Calculated properties

Crystal & Case & Theory & Remark & Result \\
\hline
the aqueous cleavage of the Si-N bond of Si(CH3)(NH2)2-NHSiH3 (a cluster model of SiCN) by HO2⁻ (keeping its O-O bond) & 3 further explicit waters, etchant at 1 mol/L, an alternative to the lowest path found, associative path & ωB97M-V/SMD//B3LYP-D4 & this method missed its lab check; ωB97M-V's Si-N barriers are far below those from measured etch rates & overall free-energy barrier ΔG‡ (25 °C, largest climb from the reactants or any earlier minimum) 69.1 kJ mol⁻¹ \\
the aqueous cleavage of the Ge-O bond of Ge(GeH3)2(OH)-OGeH3 (a cluster model of germanium's native oxide) by H2O2 (keeping its O-O bond) & 3 further explicit waters, etchant at 1 mol/L, associative path & ωB97M-V/C-PCM//B3LYP-D4 & this method missed its lab check & overall free-energy barrier ΔG‡ (25 °C, largest climb from the reactants or any earlier minimum) 96.0 kJ mol⁻¹; log10 of the pseudo-first-order Eyring rate constant per bond in s⁻¹ at 25 °C and 1 mol/L etchant -4.0 \\
reaction of HCl with Ge(OH)–OGeOH (model compound for GeO) that cleaves the Ge–O linkage in aqueous solution & 3 further explicit H2O molecules, [etchant] 1 M, preassociated, second alternative path, associative pathway & PBE0-D3(BJ)/SMD//B3LYP-D4 & this method missed its lab check; rough, as a constrained structure stands in for a saddle & overall free-energy barrier ΔG‡ (25 °C, largest climb from the reactants or any earlier minimum) 37.3 kJ mol⁻¹ \\
the aqueous cleavage of the Ta-O bond of TaO(OH)2-OTaO(OH)2 (a cluster model of Ta2O5) by F⁻ & 3 further explicit waters, etchant at 1 mol/L, an alternative to the lowest path found, a path on which the metal first binds the new group & PBE0-D3(BJ)/SMD//B3LYP-D4 & this method missed its lab check; the metal has fewer neighbors than in many solids, so may react far more easily than its film; the metal may hold too few waters; ωB97M-V's barriers on metals are below measured ones; forms with a further bridge, which can be much lower, were left out & overall free-energy barrier ΔG‡ (25 °C, largest climb from the reactants or any earlier minimum) 65.7 kJ mol⁻¹ \\
the aqueous cleavage of the Si-O bond of SiF3-OSn(OH)3 (a cluster model of a silicate of Sn) by OH⁻ & 3 further explicit waters, etchant at 1 mol/L, an alternative to the lowest path found, associative path & r²SCAN-D4/SMD//B3LYP-D4 & this method missed its lab check; the metal has fewer neighbors than in many solids, so may react far more easily than its film; the metal may hold too few waters; forms with a further bridge, which can be much lower, were left out & overall free-energy barrier ΔG‡ (25 °C, largest climb from the reactants or any earlier minimum) 25.4 kJ mol⁻¹ \\
In–P bond cleavage in In(OH)2(H2O)-PH2 (a cluster model of InP) by OH⁻ in aqueous solution & hydrolysis, alternative to the lowest path located, +2 explicit H2O, 1 M etchant & PBE0-D3(BJ)/SMD//B3LYP-D4 & this method missed its lab check; the vibrations don't confirm a saddle; the metal has fewer neighbors than in many solids, so may react far more easily than its film; the metal may hold too few waters; ωB97M-V's barriers on metals are below measured ones & overall free-energy barrier ΔG‡ (25 °C, largest climb from the reactants or any earlier minimum) 113.9 kJ mol⁻¹ \\
F⁻ attack on a WO2(OH)-OWO2OH cluster representing WO3 with W–O bond rupture in aqueous medium & with 3 more explicit water molecules and 1 mol dm⁻³ etchant, entering group attaches to the metal first, not the most favourable route found & ωB97M-V/C-PCM//B3LYP-D4 & this method missed its lab check; the metal has fewer neighbors than in many solids, so may react far more easily than its film; the metal may hold too few waters; ωB97M-V's barriers on metals are below measured ones; forms with a further bridge, which can be much lower, were left out & overall free-energy barrier ΔG‡ (25 °C, largest climb from the reactants or any earlier minimum) 50.7 kJ mol⁻¹ \\
the aqueous oxidation of the Si-H bond of Si(SiH3)3-H (a cluster model of silicon) by H2O2 & 2 further explicit waters, etchant at 1 mol/L, an alternative to the lowest path found, one-step oxidation & PBE0-D3(BJ)/SMD//B3LYP-D4 & this method missed its lab check; a closed shell was kept, though an open one is lower & overall free-energy barrier ΔG‡ (25 °C, largest climb from the reactants or any earlier minimum) 137.1 kJ mol⁻¹ \\
aqueous oxidation of the Si-H bond of Si-H on the dimer of a nine-atom cage cut from Si(100) and capped with H (a cluster model of silicon) by H2O2 with F⁻ & microsolvated by 3 additional waters, 1 M etchant with its components preassociated, oxidation via a stepwise route & ωB97M-V/SMD//B3LYP-D4 & this method missed its lab check & overall free-energy barrier ΔG‡ (25 °C, largest climb from the reactants or any earlier minimum) 130.8 kJ mol⁻¹; log10 of the Eyring rate constant per bond (s⁻¹) at 25 °C and 1 M preassociated etchant -10.1 \\
Si-Ge bond oxidation in an aqueous medium with ClO⁻ as the oxidant (SiGe represented by a SiH3-GeH3 cluster) & 1 M etchant, 3 extra explicit solvent waters, competing path to the lowest found, oxidation in multiple steps & PBE0-D3(BJ)/SMD//B3LYP-D4 & this method missed its lab check; the vibrations don't confirm a saddle; only the oxidant's O transfer was searched, and its Cl transfer may be much faster; ωB97M-V's barriers for Ge and SiGe are far above those from measured etch rates & overall free-energy barrier ΔG‡ (25 °C, largest climb from the reactants or any earlier minimum) 54.7 kJ mol⁻¹ \\
aqueous-phase Si–N bond breaking by HF in silicon nitride modeled by the Si(OH)3-NH2 cluster & microsolvated by 2 extra waters, 1 mol/L etchant, associative route & PBE0-D3(BJ)/SMD//B3LYP-D4 & this method missed its lab check; ωB97M-V's Si-N barriers are far below those from measured etch rates & overall free-energy barrier ΔG‡ (25 °C, largest climb from the reactants or any earlier minimum) 23.8 kJ mol⁻¹; log10 of the pseudo-first-order Eyring rate constant per bond in s⁻¹ at 25 °C and 1 mol/L etchant 8.6 \\
aqueous cleavage of the Si-O bond of Si(C(CH3)3)(CH3)2-OSiH3 (a cluster model of a silylated oxide or low-k film) by HF2⁻ & explicit solvation by 3 further H2O, 1 mol dm⁻³ etchant, associative mechanism as an alternative to the lowest route found & LC-ωPBE-D3(BJ)/SMD//B3LYP-D4 & this method missed its lab check & overall free-energy barrier ΔG‡ (25 °C, largest climb from the reactants or any earlier minimum) 111.4 kJ mol⁻¹ \\
the aqueous cleavage of the In-O bond of In(OH)2(H2O)-OGa(OH)2(H2O) (a cluster model of an oxide of In, Ga, Zn or Sn, such as IGZO or ITO) by H2O2 (keeping its O-O bond) & 3 further explicit waters, etchant at 1 mol/L, a path on which the metal first binds the new group & ωB97M-V/SMD//B3LYP-D4 & this method missed its lab check; the metal has fewer neighbors than in many solids, so may react far more easily than its film; the metal may hold too few waters; ωB97M-V's barriers on metals are below measured ones; forms with a further bridge, which can be much lower, were left out & overall free-energy barrier ΔG‡ (25 °C, largest climb from the reactants or any earlier minimum) 39.4 kJ mol⁻¹; log10 of the pseudo-first-order Eyring rate constant per bond in s⁻¹ at 25 °C and 1 mol/L etchant 5.9 \\
the aqueous cleavage of the Si-O bond of Si(SiH3)3-OH (a cluster model of silicon) by water (helped by H3PO4) & 3 further explicit waters, etchant at 1 mol/L, direct path with no adduct & LC-ωPBE-D3(BJ)/SMD//B3LYP-D4 & this method missed its lab check & overall free-energy barrier ΔG‡ (25 °C, largest climb from the reactants or any earlier minimum) 70.4 kJ mol⁻¹; log10 of the pseudo-first-order Eyring rate constant per bond in s⁻¹ at 25 °C and 1 mol/L etchant 0.5 \\
aqueous cleavage of the Si-N bond of Si(SiH3)3-NHSiH3 (a cluster model of silicon-rich nitride) by F⁻ & microsolvated by 3 extra waters, 1 mol/L etchant, associative route & r²SCAN-D4/SMD//B3LYP-D4 & this method missed its lab check; the vibrations don't confirm a saddle; ωB97M-V's Si-N barriers are far below those from measured etch rates & overall free-energy barrier ΔG‡ (25 °C, largest climb from the reactants or any earlier minimum) 72.8 kJ mol⁻¹; log10 of the pseudo-first-order Eyring rate constant per bond in s⁻¹ at 25 °C and 1 mol/L etchant 0.0 \\
acid attack by aqueous H3O⁺ on Si(OH)3-OH that hydrolyzes its Si-O bond & microsolvated by 4 extra waters, 1 mol/L etchant, associative route & PBE0-D3(BJ)/SMD//B3LYP-D4 & this method missed its lab check; probably too high, as the hydronium must stay beside the bond & overall free-energy barrier ΔG‡ (25 °C, largest climb from the reactants or any earlier minimum) 67.4 kJ mol⁻¹; log10 of the pseudo-first-order Eyring rate constant per bond in s⁻¹ at 25 °C and 1 mol/L etchant 1.0 \\
aqueous cleavage of the In-O bond of In(OH)2(H2O)-OSn(OH)3 (a cluster model of an oxide of In, Ga, Zn or Sn, such as IGZO or ITO) by F⁻ & 3 additional explicit H₂O, etchant at 1 mol L⁻¹, path starting with binding of the new group at the metal center & LC-ωPBE-D3(BJ)/SMD//B3LYP-D4 & this method missed its lab check; the metal has fewer neighbors than in many solids, so may react far more easily than its film; the metal may hold too few waters; ωB97M-V's barriers on metals are below measured ones; forms with a further bridge, which can be much lower, were left out & overall free-energy barrier ΔG‡ (25 °C, largest climb from the reactants or any earlier minimum) 39.3 kJ mol⁻¹; log10 of the pseudo-first-order Eyring rate constant per bond in s⁻¹ at 25 °C and 1 mol/L etchant 5.9 \\
F⁻ attack on a NbO(OH)2-ONbO(OH)2 cluster representing Nb2O5 with Nb–O bond rupture in aqueous medium & 3 additional explicit H₂O, etchant at 1 mol L⁻¹, path starting with binding of the new group at the metal center & PBE0-D3(BJ)/SMD//B3LYP-D4 & this method missed its lab check; rough, as its top isn't a saddle; the metal has fewer neighbors than in many solids, so may react far more easily than its film; the metal may hold too few waters; ωB97M-V's barriers on metals are below measured ones; forms with a further bridge, which can be much lower, were left out & overall free-energy barrier ΔG‡ (25 °C, largest climb from the reactants or any earlier minimum) 36.2 kJ mol⁻¹; log10 of the pseudo-first-order Eyring rate constant per bond in s⁻¹ at 25 °C and 1 mol/L etchant 6.5 \\
breaking of the silicon–silicon bond in SiH(OH)2-SiH3 (a molecular model of silicon) by the F⁻ anion with the NH4⁺ cation in water & 3 extra explicit H2O, [preassociated etchant] = 1 M, associative mechanism & LC-ωPBE-D3(BJ)/SMD//B3LYP-D4 & this method missed its lab check & overall free-energy barrier ΔG‡ (25 °C, largest climb from the reactants or any earlier minimum) 69.2 kJ mol⁻¹; log10 of the Eyring rate constant per bond (s⁻¹) at 25 °C and 1 M preassociated etchant 0.7 \\
the aqueous cleavage of the Si-Si bond of SiH2-SiH2 in the ring SiH2(SiH2)4 (a cluster model of amorphous silicon) by OH⁻ & 3 further explicit waters, etchant at 1 mol/L, associative path & LC-ωPBE-D3(BJ)/SMD//B3LYP-D4 & this method missed its lab check & overall free-energy barrier ΔG‡ (25 °C, largest climb from the reactants or any earlier minimum) 68.8 kJ mol⁻¹; log10 of the pseudo-first-order Eyring rate constant per bond in s⁻¹ at 25 °C and 1 mol/L etchant 0.7 \\
the aqueous oxidation of the Ge-H bond of Ge(GeH3)3-H (a cluster model of germanium) by H2O2 with HF & 3 further explicit waters, etchant at 1 mol/L, its parts already together, one-step oxidation & ωB97M-V/C-PCM//B3LYP-D4 & this method missed its lab check; B3LYP-D4 and ωB97M-V disagree, so the saddle may be misplaced; probably too high, as this functional overestimates saddles with a long O-O bond; ωB97M-V's barriers for Ge and SiGe are far above those from measured etch rates & overall free-energy barrier ΔG‡ (25 °C, largest climb from the reactants or any earlier minimum) 155.9 kJ mol⁻¹; log10 of the Eyring rate constant per bond (s⁻¹) at 25 °C and 1 M preassociated etchant -14.5 \\
Si–H oxidation in SiH(SiH3)2–H (Si cluster model) by H2O2(aq) & 1 extra explicit H2O, etchant concentration 1 mol/L, multi-step oxidative route & PBE0-D3(BJ)/SMD//B3LYP-D4 & this method missed its lab check & overall free-energy barrier ΔG‡ (25 °C, largest climb from the reactants or any earlier minimum) 145.7 kJ mol⁻¹; log10 of the pseudo-first-order Eyring rate constant per bond in s⁻¹ at 25 °C and 1 mol/L etchant -12.7 \\
the aqueous cleavage of the Si-N bond of Si(NH2)F2-N(SiH3)2 (a cluster model of silicon nitride) by H2PO4⁻ & 3 further explicit waters, etchant at 1 mol/L, associative path & ωB97M-V/SMD//B3LYP-D4 & this method missed its lab check; rough, as its top isn't a saddle; ωB97M-V's Si-N barriers are far below those from measured etch rates & overall free-energy barrier ΔG‡ (25 °C, largest climb from the reactants or any earlier minimum) 30.0 kJ mol⁻¹; log10 of the pseudo-first-order Eyring rate constant per bond in s⁻¹ at 25 °C and 1 mol/L etchant 7.5; common logarithm of the per-bond second-order rate constant k2 in L mol⁻¹ s⁻¹ (Eyring theory, 25 °C, infinite dilution) 7.5 \\
the aqueous oxidation of the Al-N bond of AlCl2(H2O)-NH2 (a cluster model of AlN) by H2O2 & 3 further explicit waters, etchant at 1 mol/L, multistep oxidation & LC-ωPBE-D3(BJ)/SMD//B3LYP-D4 & this method missed its lab check; B3LYP-D4 and ωB97M-V disagree, so the saddle may be misplaced; the metal has fewer neighbors than in many solids, so may react far more easily than its film; the metal may hold too few waters; ωB97M-V's barriers on metals are below measured ones & overall free-energy barrier ΔG‡ (25 °C, largest climb from the reactants or any earlier minimum) 187.4 kJ mol⁻¹; log10 of the pseudo-first-order Eyring rate constant per bond in s⁻¹ at 25 °C and 1 mol/L etchant -20.0 \\
reaction of H3O⁺(aq) with the low-k SiOCH model cluster Si(CH3)(OH)2-CH3 that hydrolyzes the Si–C bond & 3 additional explicit water molecules, 1 M etchant, direct pathway without an adduct, not the lowest path found & PBE0-D3(BJ)/SMD//B3LYP-D4 & this method missed its lab check; probably too high, as the hydronium must stay beside the bond & overall free-energy barrier ΔG‡ (25 °C, largest climb from the reactants or any earlier minimum) 168.1 kJ mol⁻¹ \\
H3PO4-aided aqueous reaction of water with the SiO2 model cluster Si(OSiH3)2(OH)-OH that breaks the Si–O bond & explicit solvation by 3 further H2O, 1 mol dm⁻³ etchant, associative mechanism as an alternative to the lowest route found & r²SCAN-D4/SMD//B3LYP-D4 & this method missed its lab check & overall free-energy barrier ΔG‡ (25 °C, largest climb from the reactants or any earlier minimum) 73.9 kJ mol⁻¹ \\
the aqueous cleavage of the Zr-N bond of ZrF3-NHZr(OH)3 (a cluster model of the oxidised surface of a nitride of Zr) by H2O2 (keeping its O-O bond) & 3 further explicit waters, etchant at 1 mol/L, a path on which the metal first binds the new group & LC-ωPBE-D3(BJ)/SMD//B3LYP-D4 & this method missed its lab check; the metal has fewer neighbors than in many solids, so may react far more easily than its film; the metal may hold too few waters; ωB97M-V's barriers on metals are below measured ones; forms with a further bridge, which can be much lower, were left out & overall free-energy barrier ΔG‡ (25 °C, largest climb from the reactants or any earlier minimum) 68.6 kJ mol⁻¹; log10 of the pseudo-first-order Eyring rate constant per bond in s⁻¹ at 25 °C and 1 mol/L etchant 0.8 \\
aqueous cleavage of the Si-O bond of Si(OH)2F-OH by HO2⁻ (keeping its O-O bond) & microsolvated by 3 extra waters, 1 mol/L etchant, associative route & ωB97M-V/C-PCM//B3LYP-D4 & this method missed its lab check & overall free-energy barrier ΔG‡ (25 °C, largest climb from the reactants or any earlier minimum) 56.0 kJ mol⁻¹; log10 of the pseudo-first-order Eyring rate constant per bond in s⁻¹ at 25 °C and 1 mol/L etchant 3.0 \\
the aqueous cleavage of the Ti-N bond of Ti(OH)3-NH2 (a cluster model of the oxidised surface of a nitride of Ti) by HO2⁻ (keeping its O-O bond) & 3 further explicit waters, etchant at 1 mol/L, an alternative to the lowest path found, a path on which the metal first binds the new group & ωB97M-V/SMD//B3LYP-D4 & this method missed its lab check; the metal has fewer neighbors than in many solids, so may react far more easily than its film; the metal may hold too few waters; ωB97M-V's barriers on metals are below measured ones & overall free-energy barrier ΔG‡ (25 °C, largest climb from the reactants or any earlier minimum) 32.6 kJ mol⁻¹ \\
the aqueous cleavage of the Si-Br bond of Si(SiH3)3-Br (a cluster model of silicon after a halogen's etch) by F⁻ & 6 further explicit waters, etchant at 1 mol/L, associative path & ωB97M-V/SMD//B3LYP-D4 & this method missed its lab check; rough, as its top isn't a saddle & overall free-energy barrier ΔG‡ (25 °C, largest climb from the reactants or any earlier minimum) 20.9 kJ mol⁻¹; log10 of the pseudo-first-order Eyring rate constant per bond in s⁻¹ at 25 °C and 1 mol/L etchant 9.1; common logarithm of the per-bond second-order rate constant k2 in L mol⁻¹ s⁻¹ (Eyring theory, 25 °C, infinite dilution) 9.1 \\
H2F3⁻-mediated Si–N bond breaking in the Si(NHSiH3)2(NH2)-NH2 cluster model of silicon nitride in water & explicit solvation by 3 further H2O, 1 mol dm⁻³ etchant, associative mechanism as an alternative to the lowest route found & PBE0-D3(BJ)/SMD//B3LYP-D4 & this method missed its lab check; ωB97M-V's Si-N barriers are far below those from measured etch rates & overall free-energy barrier ΔG‡ (25 °C, largest climb from the reactants or any earlier minimum) 36.7 kJ mol⁻¹ \\
oxidation by aqueous H2O2 of the Si–H bond in SiGe modeled as a SiH(GeH3)2–H cluster & 1 M etchant plus 3 more explicit water molecules, one-step oxidation channel, not the lowest channel identified & LC-ωPBE-D3(BJ)/SMD//B3LYP-D4 & this method missed its lab check & overall free-energy barrier ΔG‡ (25 °C, largest climb from the reactants or any earlier minimum) 165.9 kJ mol⁻¹ \\